Calculated properties

Crystal & Space group & Case & Functional & Lattice thermal conductivity [W/(m K)] & Isotopically pure lattice thermal conductivity [W/(m K)] & Lattice thermal conductivity in 100 nm grains [W/(m K)] & Lattice thermal diffusivity [mm²/s] & Isochoric heat capacity [MJ/(m³ K)] & Heat capacity weighted anharmonic linewidth percent of frequency \\
\hline
T′-Pr2CuO4 & I4/mmm & at 600 K & r²SCAN & 3.7 & 3.7 & 3.1 & 1.3 & 2.82 & 6.1 \\